Crystal, Symmetry, Case, Method, Result
BV, "Pnma, no. 62", -, PBEsol+DMFT, largest long-lived d-shell local moment in the paramagnetic state 0.078 μ_B; largest instantaneous d-shell magnetic moment 1.764 μ_B; quasiparticle mass enhancement 1.180
Cr4Ga, "I4/m, no. 87", -, GGA-PBEsol, reflectance at 589 nm 61.74 %; real part of the complex refractive index at 589 nm 4.691; real part of the complex refractive index at 193 nm 1.569; k at 193 nm 2.176
SSeSn, "P3m1, no. 156", 2 + 2 superlattice, HSE06+D3, hole eff. mass (directional harmonic avg.) 1.337 mₑ
MgTaPt2, P4/mmm, -, r²SCAN, mean density of states in a window of roughly ±0.4 eV centred on E_F 0.400 states/eV per atom; arithmetic mean of the Voigt and Reuss shear moduli 94.42 GPa; VRH Young's modulus 241.0 GPa; second-order elastic constant C11 340.1 GPa; second-order elastic constant C12 87.01 GPa; second-order elastic constant C13 130.2 GPa
Rh3Sn, "Pm-3m, no. 221", -, OFR2, mean density of states in a window of roughly ±0.4 eV centred on E_F 1.098 states/eV per atom
O2Sc4TiZr, "P-6m2, no. 187", 1 + 1 superlattice, AM05+U, mean density of states in a window of roughly ±0.4 eV centred on E_F 0.897 states/eV per atom
CNbTi, "P3m1, no. 156", 1 + 1 superlattice, HSE, mean density of states in a window of roughly ±0.4 eV centred on E_F 0.625 states/eV per atom
Cu2LuScSi2, "P-3m1, no. 164", 1 + 1 superlattice, DFT-LDA, mean density of states in a window of roughly ±0.4 eV centred on E_F 0.452 states/eV per atom